Simulation summary

With PBEsol (partly with r²SCAN force constants) + T-matrix and Boltzmann transport, we obtain for As on O's site in alpha-Ga2O3 (space group R-3c) (charge -1, no free-carrier scattering, averaged over directions) (remark: the same calculation in r2SCAN missed its lab check on dopants that give free carriers; the defect's scattering is probably a little low) a phonon thermal conductivity at room temperature and a defect density of 1 × 10¹⁷ cm⁻³ of 15.2 W/mK, a κ_ph (T = 300 K, n_def = 1 × 10¹⁸ cm⁻³) of 15.2 W/mK, a k_L (300 K, defect conc. 1e19 cm⁻³) of 14.4 W/mK, a lattice thermal conductivity κ_L (300 K, 1e20 defects/cm³) of 10.7 W/mK and a lattice thermal conductivity at room temperature for a defect concentration of 1 × 10²¹ cm⁻³ of 5.28 W/mK.
With HSE06 (partly with r²SCAN force constants) + T-matrix and Boltzmann transport, we obtain for a substitutional Ge impurity at the C site in 4H-carborundum (4H structure, defect on C_h with net charge +2 and 2 unpaired electrons, carrier scattering not included, mean over crystal directions) (remark: the same calculation in r2SCAN missed its lab check on dopants that give free carriers; the defect's scattering is probably a little low; leaves out scattering by the defect's spin or reorientation; rough, as its electronic state depends on the k-points; the force constants are rough) a phonon thermal conductivity at room temperature and a defect density of 1 × 10¹⁷ cm⁻³ of 458 W/mK, a κ_ph (T = 300 K, n_def = 1 × 10¹⁸ cm⁻³) of 392 W/mK, a k_L (300 K, defect conc. 1e19 cm⁻³) of 229 W/mK and a lattice thermal conductivity κ_L (300 K, 1e20 defects/cm³) of 76.2 W/mK.
Calculations on interstitial Li in bixbyite In2O3 (space group Ia-3) (charge +1, no free-carrier scattering, 1e20 defects/cm³) with HSE06 (partly with r²SCAN force constants) + T-matrix and Boltzmann transport (remark: the same calculation in r2SCAN missed its lab check on dopants that give free carriers; the defect's scattering is probably a little low) yield a LTC at room temperature with a 20 nm boundary MFP of 3.56 W/mK, a LTC at room temperature with a 100 nm boundary MFP of 5.81 W/mK and a LTC at room temperature with a 1000 nm boundary MFP of 9.66 W/mK.
Calculations on a substitutional H impurity at the As site in indium monoarsenide (InAs) (q = +2, H relaxed into a vacancy–H_i-like complex, phonon–electron scattering omitted, n_def = 1 × 10^20 cm^-3) with PBEsol (partly with r²SCAN force constants) + T-matrix and Boltzmann transport (remark: the same calculation in r2SCAN missed its lab check on dopants that give free carriers; the defect's scattering is probably a little low; the host's gap nearly or wholly closes in this functional) yield a LTC at room temperature with a 20 nm boundary MFP of 2.11 W/mK, a LTC at room temperature with a 100 nm boundary MFP of 3.28 W/mK and a LTC at room temperature with a 1000 nm boundary MFP of 4.78 W/mK.